compound & space group & functional & largest shear piezoelectric strain coefficient in any orientation [pC/N] \\
\hline
Bi$_{2}$O$_{2}$Se & I4/mmm, tetragonal & a symmetry test for piezoelectricity & 0.0 \\